Computed values

(101)-oriented alpha-cristobalite SiO2 with 4.9 Q3 Si-OH surface sites per nm², band of the bend of OH bonded to Si (mixed with the Si-O stretch of OH bonded to Si; motion of the slab's own bonds; the higher in wavenumber of 2 such; 2 modes per cell) at the reacting site before the step O-SiMe3* + MoO2Cl2 → O-MoO2Cl* + SiMe3Cl (earlier: SiMe3(NMe2) binds at O-H and loses NMe2 as HNMe2), cell area 1.6 nm²; DFT-PBEsol (remark: such values missed their lab check in r2SCAN+rVV10); mean harmonic wavenumber weighted by IR intensity 978 cm⁻¹
Si(100)-(2×1) with coadsorbed NH2 and H (one pair per dimer, all NH2 along one edge of the dimer row), band of the wag of NH2 bonded to Hf and Si (mixed with the C-C stretch of CH3 bonded to C; N-C stretch of CH2 bonded to C and N; one mode per cell) at the reacting site after the step N-H* + Hf(NEtMe)4 → N-Hf(NEtMe)3* + HNEtMe, cell area 1.2 nm²; r2SCAN+rVV10 (remark: the product may have lower forms); harm. freq. 879 cm⁻¹
aminated monoclinic HfO2(001), with 3.8 bridging NH2 and 3.8 bridging OH per nm², band of the N-H stretch of NH bonded to three Hf (one mode per cell) at the reacting site after the step N-H* + HfCl4 → N-HfCl3* + HCl, 1.1 nm² cell; rev-vdW-DF2 (remark: such values missed their lab check in r2SCAN+rVV10; the product may have lower forms); harm. freq. 3396 cm⁻¹
4H-CSi (P63mc, #186), boron replacing silicon complexed with scandium replacing silicon, 4H polytype, charge 0, C1 symmetry, local vibrational mode: the highest of 3, mainly a stretch of C-B; PBEsol at r2SCAN's lattice (remark: may lie within the host's longitudinal optical band); harm. freq. 967 cm⁻¹
GaP, oxygen replacing phosphorus complexed with oxygen replacing phosphorus, charge -2, C1 symmetry, local vibrational mode: the 4th highest of 5; DFT-r2SCAN (remark: the cell may be too small; may lie within the host's longitudinal optical band); harm. freq. 406 cm⁻¹
amorphous Si3N4 slab bearing 4.3 NH2 and 4.3 NH per square nanometer of surface, band of the rock of NH2 bonded to Si (the lower in wavenumber of 2 such; one mode per cell) at the reacting site after the step N-H* + Hf(NMe2)4 → N-Hf(NMe2)3* + HNMe2, cell area 1.2 nm²; r2SCAN+rVV10 (remark: such values missed their lab check in r2SCAN+rVV10; one small patch, and a learned potential made the glass; the product may have lower forms); harm. freq. 860 cm⁻¹; ν̃_harm with H replaced by ²H 688 cm⁻¹
otherwise H-passivated (110) surface of Ge, band of the Ge-H stretch of GeH bonded to three Ge (2 modes per cell) beside the reacting site before the step Si2H6(g) → Si2H5* + H* (at two bonded surface atoms (bare Ge and bare Ge)), cell area 1.4 nm²; DFT-PBEsol; mean harmonic wavenumber weighted by IR intensity 1971 cm⁻¹
OZn, sulfur replacing oxygen complexed with the oxygen vacancy, charge 0, Cs symmetry, local vibrational mode: the 2nd highest of 3, in a phonon gap; RPBE at r2SCAN's lattice (remark: its lab check passed, but had no case like this); harm. freq. 356 cm⁻¹